With r2SCAN molecular dynamics, we obtain for a lattice N atom given an initial recoil energy in silicon nitride (β-Si3N4 structure, on a threefold axis, bonded to 3 Si, 182-atom cell at 0 K, kicked about 3° off the line of one of its bonds, towards that neighbour, 3° from pointing at a bonded neighbour, 87° from the c axis, on a line that passes 0.1 Å from the Si atom 1.7 Å ahead, one trajectory after a recoil of 51.4 eV) a kinetic energy of the struck atom (at 293.02 fs) of 0.23 eV and a kinetic energy of the struck atom (at 439.25 fs) of 0.23 eV.